{"compound": "Sc5ZrAu4(110) surface", "space_group": "No. 123", "system": "4.7 Å slab", "method": "r2SCAN", "mean distance to the nearest neighbour [Å]": 2.774, "distance between the film's outermost nuclei [Å]": 2.377, "shortest distance between two atoms [Å]": 2.736}
{"compound": "In3Te", "space_group": "Pnma", "system": "(001) surface, 9.7 Å film", "method": "PBEsol", "mean distance to the nearest neighbour [Å]": 3.038, "distance between the film's outermost nuclei [Å]": 8.285, "shortest distance between two atoms [Å]": 2.942}
{"compound": "TaNb10", "space_group": "C2/m", "system": "(001) surface, 14.1 Å film", "method": "r2SCAN", "mean distance to the nearest neighbour [Å]": 2.758, "distance between the film's outermost nuclei [Å]": 13.11, "shortest distance between two atoms [Å]": 2.667}
{"compound": "HfSTe", "space_group": "No. 6", "system": "atomically thin sheet, 1 layer thick", "method": "r²SCAN+D3(BJ)", "mean distance to the nearest neighbour [Å]": 2.645, "height between the outermost atoms [Å]": 3.637, "lattice constant a [Å]": 3.816, "lattice constant b [Å]": 6.549}
{"compound": "Rh2O3(II)-type gallium(III) oxide(100) surface", "system": "7.4 Å slab", "method": "HSE06", "mean distance to the nearest neighbour [Å]": 1.885, "distance between the film's outermost nuclei [Å]": 5.767, "shortest distance between two atoms [Å]": 1.844}
{"compound": "YPo", "space_group": "Fm-3m", "system": "(001) surface, 9.4 Å film", "method": "r2SCAN", "mean distance to the nearest neighbour [Å]": 3.060, "distance between the film's outermost nuclei [Å]": 6.931, "shortest distance between two atoms [Å]": 2.921}
{"compound": "CdSnGe2O6", "space_group": "C2/c", "system": "(001) surface, 10.5 Å film", "method": "PBEsol", "mean distance to the nearest neighbour [Å]": 1.830, "distance between the film's outermost nuclei [Å]": 9.735, "shortest distance between two atoms [Å]": 1.729}
{"compound": "LaIrZn(11-20) surface", "space_group": "No. 187", "system": "4.3 Å slab", "method": "r2SCAN", "mean distance to the nearest neighbour [Å]": 2.620, "distance between the film's outermost nuclei [Å]": 3.263, "shortest distance between two atoms [Å]": 2.486}
{"compound": "ScTiO(110) surface", "space_group": "No. 129", "system": "6.6 Å slab", "method": "r2SCAN", "mean distance to the nearest neighbour [Å]": 2.133, "distance between the film's outermost nuclei [Å]": 4.562, "shortest distance between two atoms [Å]": 2.093}
{"compound": "HfZr4C4N(110) surface", "space_group": "No. 139", "system": "7.0 Å slab", "method": "r2SCAN", "mean distance to the nearest neighbour [Å]": 2.267, "distance between the film's outermost nuclei [Å]": 4.692, "shortest distance between two atoms [Å]": 2.156}
{"compound": "AgAlS2 (silver aluminium sulfide)", "space_group": "No. 33", "system": "(010) surface plane, 7.9 Å slab", "method": "HSE06", "mean distance to the nearest neighbour [Å]": 2.279, "distance between the film's outermost nuclei [Å]": 6.975, "shortest distance between two atoms [Å]": 2.130}
{"compound": "Sr4Ag", "space_group": "I4/m", "system": "(001) surface, 8.1 Å film", "method": "r2SCAN", "mean distance to the nearest neighbour [Å]": 3.340, "distance between the film's outermost nuclei [Å]": 6.195, "shortest distance between two atoms [Å]": 3.242}
{"compound": "Fe5CoNi4(110) surface", "space_group": "No. 123", "system": "3.5 Å slab", "method": "r2SCAN", "mean distance to the nearest neighbour [Å]": 2.420, "distance between the film's outermost nuclei [Å]": 2.031, "shortest distance between two atoms [Å]": 2.362}
{"compound": "CoSe", "space_group": "R-3m", "system": "sheet, 4 layers", "method": "r²SCAN+rVV10", "mean distance to the nearest neighbour [Å]": 2.263, "height between the outermost atoms [Å]": 21.57, "mean spacing of the layers [Å]": 6.172}
{"compound": "YZnGa3(100) surface", "space_group": "No. 107", "system": "6.2 Å slab", "method": "r2SCAN", "mean distance to the nearest neighbour [Å]": 2.672, "distance between the film's outermost nuclei [Å]": 4.780, "shortest distance between two atoms [Å]": 2.486}
{"compound": "ZrCu2Sn(10-10) surface", "space_group": "No. 194", "system": "11.1 Å slab", "method": "r2SCAN", "mean distance to the nearest neighbour [Å]": 2.560, "distance between the film's outermost nuclei [Å]": 9.802, "shortest distance between two atoms [Å]": 2.387}